Computed values

At the r2SCAN+U level, ZnMo2O4 in Pmma shows a rigidity modulus of 50 GPa and a Young's modulus (Y) of 136 GPa. According to DFT-r2SCAN, Co4NiPt in C2, no. 5 has an atomic volume of 11.6 Å³ per atom.